Within r2SCAN meta-GGA, Zr6VZn5 (space group Cmmm) is found to have a net magnetic moment μ of 0.00 Bohr magnetons per atom.